Computed values

We ran r2SCAN on a neutral Ge vacancy defect (Vac_Ge) in SrGeTeO6 (P312, #149) (germanium-rich environment) and found that its formation energy is 10.5 eV.
When a neutral Mn vacancy defect (Vac_Mn) in MnGa4 (Im-3m, #229) (manganese-rich environment) is calculated with r2SCAN, the formation energy is 2.6 eV.
When a neutral Al vacancy defect (Vac_Al) in monoclinic SrAl2O4 (2a site (0.2, 0.32, 0.32), Al-rich conditions) is calculated with r2SCAN, the formation energy is 12.4 eV.
When a neutral Ba vacancy in Ba3SiI2 (Fddd) (site 32h at 0.11 0.36 0.22, Ba-rich) is calculated with r²SCAN+rVV10, the formation energy is 2.8 eV.
When a neutral N vacancy defect (Vac_N) in wurtsalt ZnZrN2 (P3m1, #156) (Wyckoff position 1c at (2/3, 1/3, 0.19), N-rich limit) is calculated with r2SCAN, the formation energy is 3.3 eV.
We ran r2SCAN on a neutral Nb vacancy defect (Vac_Nb) in Cr3Si-type Nb3Rh (niobium-rich environment) and found that its formation energy is 3.1 eV.
We ran r2SCAN on a neutral O vacancy defect (Vac_O) in monoclinic Sr2SiO4 (4e site (0.29, 0.0, 0.57), under O-rich conditions) and found that its formation energy is 6.1 eV.
When a neutral Ge vacancy defect (Vac_Ge) in Y2Ir3Ge5 (Ibam, #72) (Wyckoff site 8g, x = 0, y = 0.22, z = 0.25, germanium-rich environment) is calculated with r2SCAN, the formation energy is 1.6 eV.
When a neutral Zn vacancy in Ca3Zn3Te2O12 (Ia-3d) (Zn-rich) is calculated with r2SCAN, the formation energy is 6.9 eV.
We ran r²SCAN+rVV10 on a neutral Mg vacancy defect (Vac_Mg) in ordered MgTe0.25Se0.5S0.25 (P-4m2, #115) (Wyckoff site 2g, x = 0, y = 0.5, z = 0.15, magnesium-rich environment) and found that its formation energy is 4.2 eV.
We ran r2SCAN on a neutral Sr vacancy defect (Va_Sr) in SrBi6V4O20 (P-1, #2) (strontium-rich environment) and found that its formation energy is 10.1 eV.
We ran r2SCAN on a neutral Si vacancy defect (Vac_Si) in TiCoSi (Pnma, #62) (silicon-rich environment) and found that its formation energy is 4.1 eV.